Q: What does rev-vdW-DF2 give for the (100) surface of RuWO5 (Pmma) (9.6 Å film) (remark: doubtful: it includes the strain energy of another functional's geometry)?
A: The surface energy σ is 1.0 J/m2.

Q: What does SevenNet-0 (machine-learned potential) give for orthorhombic Y2BiSbO8 (010) (#65) (10.8 Å film)?
A: The surface energy σ is 0.6 J/m2.